MgCr6Ge6 in Amm2 by r²SCAN -> bulk modulus B 89 GPa
V3MnGa2C2 in P3m1 by r²SCAN -> bulk modulus B 173 GPa
HfTi2Ir3 in P4/mmm by r²SCAN -> bulk modulus B 237 GPa
MnCo6P4 in P-6m2 by r²SCAN -> bulk modulus B 218 GPa